TiZrHfSiO₈ (I-4) was studied in r2SCAN (remark: doubtful: it includes the strain energy of another functional's geometry), where its enthalpy of mixing ΔH_mix from the I-4 end members HfZrTi₂O₈ and HfZrSi₂O₈ equals -5.097 meV/atom.